DFT results

r²SCAN molecular dynamics gives one impact of a neutral 25 eV Xe atom on bare m-HfO2(-111) surface (0° off-normal, 0 K slab, initial line of flight 0.80 Å from O (z = 1.2 Å) and 1.59 Å from Hf (z = 1.2 Å), depth z positive into the slab from the outermost host atom) (remark: one trajectory, not a mean) an E_k(projectile) at t = 1.3 fs of 25.05 eV, an E_k(projectile) at t = 11.6 fs of 25.08 eV, an E_k(projectile) at t = 22.3 fs of 24.98 eV, an E_k(projectile) at t = 33 fs of 24.10 eV, an E_k(projectile) at t = 43.9 fs of 20.30 eV and an E_k(projectile) at t = 58 fs of 9.51 eV.